Q: What does RPBE give for Al at the (11-24)[1-100] symmetric tilt grain boundary in hcp Ru (one solute atom per 0.65 nm²) (remark: the same calculation in r2SCAN missed its lab check)?
A: The min E_seg vs. substitutional solute in bulk Ru (E_seg < 0: segregation favored) is -0.51 eV.

Task: estimate the PBEsol result for Cu-segregated Ru(0001)/TiN(001) coincidence interface (A = 1.01 nm² per solute, coincidence lattice of 16:11 surface meshes, azimuthal rotation 4.3°, TiN strained by 3.1% and -0.2%) (remark: not checked against measurements; an idealized interface, with no sites tried inside the TiN).
Answer: min E_seg vs. substitutional solute in bulk Ru (E_seg < 0: segregation favored) -1.39 eV